Within PET-OMat-S (machine-learned potential), cubic FeMn₃ in No. 221 is found to have a longitudinal wave velocity of the polycrystalline aggregate of 5.922 km/s, a transverse sound velocity v_t of the polycrystalline aggregate of 3.152 km/s and a Debye temperature (elastic) of 467.5 K.

orthorhombic TiTaNbRu₃ in No. 25 was studied in PBEsol, where its density of electronic states g(E) within roughly 0.4 eV on either side of the Fermi level equals 0.790 states/eV per atom.

monoclinic Zr₂TiGeO₈ in No. 8 was studied in PBEsol, where its effective mass of electrons equals 1.62 m_e.

Within mBJ, orthorhombic Tl₂InI₃ in No. 65 is found to have a theoretical band gap of 1.33 eV.

trigonal TaMo₂ReS₈ in No. 156 was studied in r2SCAN, where its theoretical band gap equals 0.00 eV.

A 2D form of MoO₃ was studied in PBE, where its length of lattice vector a equals 3.679 Å, its b equals 3.930 Å, its avg. NN distance r_NN equals 1.766 Å and its height difference Δz between the highest and lowest atoms equals 6.383 Å.

Within SevenNet-l3i5 (machine-learned potential), cubic ZrTi₃N₄ in No. 221 is found to have a ΔH_f of -1.69 eV per atom.

Within LDA, Hg6S3SeTe2 in P3m1 (on the lattice of Cd6S3SeTe2) is found to have an avg. NN distance r_NN of 2.556 Å and an average Hg-site bond length (4 nearest neighbors) of 2.605 Å.

Within GFN1-xTB (tight binding), Al5P4As in I-4 (+2.4% uniaxial strain along [001]) is found to have a strain energy of 2.563 meV per atom and an applied uniaxial stress (σ > 0 for tension) of 1.639 GPa.

Within PBEsol, trigonal AgCuSn₂ in No. 156 (on the lattice of AgCuAl2) (remark: doubtful) is found to have a c-axis unscreened plasma energy of 9.623 eV.

Within LDA, Au4In7Sb in Amm2 (at 3 GPa) is found to have a density of electronic states g(E) within roughly 0.4 eV on either side of the Fermi level of 0.305 states/eV per atom.

monoclinic ZrSnTe₄ in No. 10 was studied in rSCAN, where its theoretical band gap equals 0.00 eV.

Within PET-OMat-S (machine-learned potential), LaAgOS in P3m1 (+2.25% shear strain between [1-100] and [0001]) is found to have a strain energy of 0.289 meV per atom and a shearing stress of 0.191 GPa.

Within PET-MAD-S 1.6 (machine-learned potential), wurtzite GeC in P63mc (started as wurtzite) (remark: doubtful: it includes the strain energy of another functional's geometry) is found to have an energy per atom referenced to the P63/mmc structure of -427.3 meV per atom.

trigonal Fe₃Co₂Mn in No. 164 (+1% biaxial strain in the (10-10) plane) was studied in LDA, where its net magnetic moment μ equals 2.06 μB per atom.

Within MEAM (force field), hcp Co (-1.5% biaxial strain in the (0001) plane) is found to have a strain energy of 6.075 meV per atom and a mean biaxial stress (tension positive) of -6.067 GPa.

tetragonal Al₄P₃As in No. 115 was studied in PBE, where its bulk elastic modulus equals 79 GPa.

trigonal NbMoN₂ in No. 164 (at 5 GPa) was studied in PET-OMAD-S (machine-learned potential), where its V/N equals 10.0 Å^3/atom.

trigonal GeSSe in No. 156 (-0.8% biaxial strain in the (0001) plane) was studied in RPBE+D3, where its strain energy equals 1.524 meV per atom and its mean biaxial stress (tension positive) equals -1.275 GPa.

Within r2SCAN, cubic MgCdAl₄O₈ in No. 216 (remark: without LO-TO splitting) is found to have a highest optical phonon frequency at Γ of 844 cm⁻¹.

Within PBEsol, triclinic Hf₃ZrTi₂N₆ in No. 2 (remark: doubtful: it relaxed to a cell whose proportions differ from the given one's by over 8%; without LO-TO splitting) is found to have a highest optical phonon frequency at Γ of 580 cm⁻¹.

layered perovskite Sr2RuO4 in I4/mmm (-2% uniaxial strain along [100]) was studied in PBE, where its density of electronic states g(E) within roughly 0.2 eV on either side of the Fermi level equals 0.476 states/eV per atom, its spin polarization near the Fermi level equals 3.55 %, its maximum spin magnetic moment on a single atom equals 0.113 Bohr magnetons, its strain energy equals 3.220 meV per atom and its applied uniaxial stress (σ > 0 for tension) equals -3.475 GPa.

orthorhombic Si₂ZrO₆ in No. 71 was studied in PBEsol, where its hole effective mass (harmonic mean over directions) equals 1.973 m_e.

Within PET-OMat-S (machine-learned potential), orthorhombic Hf₃TiO₈ in No. 21 is found to have a V/N of 13.5 Å^3/atom.

orthorhombic TiSi in No. 65 was studied in PBE, where its V/N equals 14.6 Å^3/atom.

Within MACE-MPA-0 (machine-learned potential), SnPbS2 in P4/mmm (+3% shear strain between [110] and [001]) is found to have a lowest ω_opt(Γ) (< 0 if imaginary) of -104.3 cm⁻¹.

NaCl-type HfC was studied in PBEsol, where its V/N equals 12.3 Å^3/atom.

Al4P2BiSb in Pmm2 (+2.4% uniaxial strain along [010], other dimensions held) was studied in PBE+D3(BJ), where its strain energy equals 5.265 meV per atom and its applied uniaxial stress (σ > 0 for tension) equals 2.713 GPa.

trigonal PtNiAl₃ in No. 156 was studied in PBEsol, where its V/N equals 14.7 Å^3/atom.

tetragonal MoRu in No. 123 was studied in PW91, where its lowest ω_opt(Γ) (< 0 if imaginary) equals 148.3 cm⁻¹.

cubic SrVO₃ in No. 221 (-1.5% biaxial strain in the (110) plane) was studied in LDA, where its density of electronic states g(E) within roughly 0.2 eV on either side of the Fermi level equals 0.326 states/eV per atom.

tetragonal Sc₂O₂Te in No. 139 (+2% uniaxial strain along [001]) was studied in PET-OMAD-S (machine-learned potential), where its V/N equals 15.9 Å^3/atom.